First-principles data

Task: estimate the r2SCAN result for intermetallic ZrIr2Zn (P4/mmm, tetragonal).
Answer: interband ε2 (3 eV) 29 and interband ε2 (5 eV) 13

Q: What does r²SCAN+rVV10 give for Bi3SeTe2 (P-3m1, trigonal)?
A: The interband ε2 (3 eV) is 20 and the interband ε2 (5 eV) is 2.8.